DFT results

According to MACE-MPA-0 (machine-learned potential), IrRhAl4 [C2/m, No. 12] has a shear modulus (Hill average) of 82.42 GPa, a Young's modulus (Hill average) of 213.8 GPa, a Poisson's ratio (Hill average) of 0.297, a longitudinal speed of sound in a polycrystal of 6.029 km/s, a transverse speed of sound in a polycrystal of 3.240 km/s and an elastic Debye temperature of 444.7 K. According to MACE-MPA-0 (machine-learned potential), BaSnN [P42/mmc, No. 131] has a shear modulus (Hill average) of 23.61 GPa, a Young's modulus (Hill average) of 59.26 GPa, an elastic constant C11 of 76.97 GPa, an elastic constant C12 of 34.32 GPa, an elastic constant C13 of 23.32 GPa and an elastic constant C33 of 55.29 GPa. At the PET-OMAD-S (machine-learned potential) level, MgHfO3 [R32, No. 155] shows a shear modulus (Hill average) of 93.32 GPa, a Young's modulus (Hill average) of 234.7 GPa, an elastic constant C11 of 281.0 GPa, an elastic constant C12 of 125.3 GPa, an elastic constant C13 of 68.73 GPa and an elastic constant C33 of 366.5 GPa. At the PET-OMAD-S (machine-learned potential) level, Mg6SeS5 [P-62m, No. 189] shows a shear modulus (Hill average) of 40.83 GPa, a Young's modulus (Hill average) of 103.3 GPa, a highest zone-centre vibration of the computed cell of 392.5 cm⁻¹, an energy of mixing from MgSe and MgS in the P63/mmc structure of 6.402 meV/atom, a Poisson's ratio (Hill average) of 0.265 and a longitudinal speed of sound in a polycrystal of 6.560 km/s. According to PET-OMat-S+D3(BJ) (machine-learned potential), ordered NbAs0.5P0.5 [Pc, No. 7] has a shear modulus (Hill average) of 102.2 GPa, a Young's modulus (Hill average) of 259.2 GPa, a Poisson's ratio (Hill average) of 0.268, a longitudinal speed of sound in a polycrystal of 6.617 km/s, a transverse speed of sound in a polycrystal of 3.725 km/s and an elastic Debye temperature of 485.3 K. At the MACE-MPA-0 (machine-learned potential) level, Nb4VW3Al4 [P2/m, No. 10] shows a shear modulus (Hill average) of 79.90 GPa, a Young's modulus (Hill average) of 207.9 GPa, a highest zone-centre vibration of the computed cell of 421.4 cm⁻¹, an energy of mixing from NbVAl and NbWAl in the Imma structure of -3.137 meV/atom, a Poisson's ratio (Hill average) of 0.301 and a longitudinal speed of sound in a polycrystal of 5.568 km/s. At the MACE-MPA-0 (machine-learned potential) level, MnCo4 [I4/m, No. 87] shows a shear modulus (Hill average) of 82.83 GPa, a Young's modulus (Hill average) of 208.0 GPa, an elastic constant C11 of 228.2 GPa, an elastic constant C12 of 74.43 GPa, an elastic constant C13 of 117.1 GPa and an elastic constant C33 of 203.5 GPa. At the MACE-MPA-0 (machine-learned potential) level, HfSi2GeO8 [Cmm2] shows a shear modulus (Hill average) of 150.7 GPa, a Young's modulus (Hill average) of 374.1 GPa, a Poisson's ratio (Hill average) of 0.242, a longitudinal speed of sound in a polycrystal of 8.347 km/s, a transverse speed of sound in a polycrystal of 4.872 km/s and an elastic Debye temperature of 759.9 K. According to SevenNet-0 (machine-learned potential), La2TlO4F [C2/m, No. 12] has a shear modulus (Hill average) of 34.20 GPa, a Young's modulus (Hill average) of 91.99 GPa, a Poisson's ratio (Hill average) of 0.345, a longitudinal speed of sound in a polycrystal of 4.316 km/s, a transverse speed of sound in a polycrystal of 2.099 km/s and an elastic Debye temperature of 284.0 K. At the MACE-MPA-0 (machine-learned potential) level, IrRh4Al5 [P4/m] shows a shear modulus (Hill average) of 105.0 GPa, a Young's modulus (Hill average) of 270.5 GPa, an elastic constant C11 of 348.0 GPa, an elastic constant C12 of 132.9 GPa, an elastic constant C13 of 155.9 GPa and an elastic constant C33 of 331.1 GPa. At the DFT-PBEsol level, MgLaNO [P4/mmm, No. 123] shows a shear modulus (Hill average) of 71.18 GPa, a Young's modulus (Hill average) of 179.7 GPa, an elastic constant C11 of 187.0 GPa, an elastic constant C12 of 70.57 GPa, an elastic constant C13 of 88.48 GPa and an elastic constant C33 of 300.3 GPa. According to PBEsol0, SrCaSi [F-43m, No. 216] has a shear modulus (Hill average) of 22.87 GPa, a Young's modulus (Hill average) of 56.56 GPa, an elastic constant C11 of 81.90 GPa, an elastic constant C12 of 12.66 GPa, an elastic constant C44 of 17.23 GPa and a Poisson's ratio (Hill average) of 0.236. According to PET-OMat-S (machine-learned potential), Sr2RhAl [R3m, No. 160] has a shear modulus (Hill average) of 11.35 GPa, a Young's modulus (Hill average) of 30.27 GPa, an elastic constant C11 of 63.88 GPa, an elastic constant C12 of 35.50 GPa, an elastic constant C13 of 10.80 GPa and an elastic constant C33 of 44.06 GPa. According to PET-OMat-S (machine-learned potential), Zr2TiVN4 [P3m1, No. 156] has a shear modulus (Hill average) of 105.4 GPa, a Young's modulus (Hill average) of 276.2 GPa, an elastic constant C11 of 424.9 GPa, an elastic constant C12 of 133.2 GPa, an elastic constant C13 of 143.5 GPa and an elastic constant C33 of 493.7 GPa. At the DFT-PBEsol level, PbSn3Te2Se2 [Cmmm, No. 65] shows a shear modulus (Hill average) of 28.70 GPa, a Young's modulus (Hill average) of 72.31 GPa, a highest zone-centre vibration of the computed cell of 133.8 cm⁻¹, a Poisson's ratio (Hill average) of 0.260, a longitudinal speed of sound in a polycrystal of 3.582 km/s and a transverse speed of sound in a polycrystal of 2.040 km/s. According to SevenNet-0+D3(BJ) (machine-learned potential), Y4S3O4 [Amm2, No. 38] has a shear modulus (Hill average) of 42.98 GPa, a Young's modulus (Hill average) of 113.0 GPa, a Poisson's ratio (Hill average) of 0.315, a longitudinal speed of sound in a polycrystal of 5.864 km/s, a transverse speed of sound in a polycrystal of 3.047 km/s and an elastic Debye temperature of 396.2 K. At the PET-OMat-S (machine-learned potential) level, Ta2NbTiN4 [Pmm2, No. 25] shows a shear modulus (Hill average) of 211.4 GPa, a Young's modulus (Hill average) of 516.8 GPa, a Poisson's ratio (Hill average) of 0.222, a longitudinal speed of sound in a polycrystal of 7.397 km/s, a transverse speed of sound in a polycrystal of 4.420 km/s and an elastic Debye temperature of 660.5 K. At the MACE-MPA-0 (machine-learned potential) level, Ru5Cu3 [Amm2, No. 38] shows a shear modulus (Hill average) of 83.18 GPa, a Young's modulus (Hill average) of 222.1 GPa, a Poisson's ratio (Hill average) of 0.335, a longitudinal speed of sound in a polycrystal of 5.512 km/s, a transverse speed of sound in a polycrystal of 2.746 km/s and an elastic Debye temperature of 389.2 K. At the SevenNet-l3i5 (machine-learned potential) level, ordered WNbGe1.5Si2.5 [P4mm, No. 99] shows a shear modulus (Hill average) of 88.42 GPa, a Young's modulus (Hill average) of 231.1 GPa, an elastic constant C11 of 347.7 GPa, an elastic constant C12 of 150.7 GPa, an elastic constant C13 of 97.43 GPa and an elastic constant C33 of 407.3 GPa. According to SevenNet-0+D3(BJ) (machine-learned potential), Hg2SiS4 [I-42m, No. 121] has a shear modulus (Hill average) of 11.57 GPa, a Young's modulus (Hill average) of 30.87 GPa, an elastic constant C11 of 36.10 GPa, an elastic constant C12 of 22.00 GPa, an elastic constant C13 of 31.84 GPa and an elastic constant C33 of 55.39 GPa. At the PET-MAD-S 1.6 (machine-learned potential) level, Cu2ZnSiSTe3 [Cm, No. 8] shows a shear modulus (Hill average) of 27.80 GPa, a Young's modulus (Hill average) of 72.21 GPa, a Poisson's ratio (Hill average) of 0.299, a longitudinal speed of sound in a polycrystal of 4.217 km/s, a transverse speed of sound in a polycrystal of 2.259 km/s and an elastic Debye temperature of 259.6 K. At the PET-OMat-S (machine-learned potential) level, NiLi3 [P4/mmm, No. 123] shows a shear modulus (Hill average) of 8.83 GPa, a Young's modulus (Hill average) of 24.11 GPa, an elastic constant C11 of 61.95 GPa, an elastic constant C12 of 8.69 GPa, an elastic constant C13 of 21.34 GPa and an elastic constant C33 of 41.19 GPa. According to EAM (force field), Ti2Ag5Au [Cmmm, No. 65] has a shear modulus (Hill average) of 30.95 GPa, a Young's modulus (Hill average) of 85.32 GPa, a highest zone-centre vibration of the computed cell of 224.3 cm⁻¹, a Poisson's ratio (Hill average) of 0.378, a longitudinal speed of sound in a polycrystal of 3.979 km/s and a transverse speed of sound in a polycrystal of 1.760 km/s. At the DFT-r2SCAN level, α-MgH2 shows a shear modulus (Hill average) of 38.47 GPa, a Young's modulus (Hill average) of 93.30 GPa, an elastic constant C11 of 78.07 GPa, an elastic constant C12 of 39.17 GPa and an elastic constant C13 of 29.87 GPa.